Q: What does DFT-r2SCAN give for the Ba<sub>Rb</sub> defect in tetragonal CuK<sub>4</sub>RbO<sub>2</sub>Se in P4/mmm, no. 123 (1 in 4) (remark: doubtful)?
A: The net magnetic moment of the simulation cell (spin only) is 0.253 μB and the largest on-site spin moment is 0.003 μB.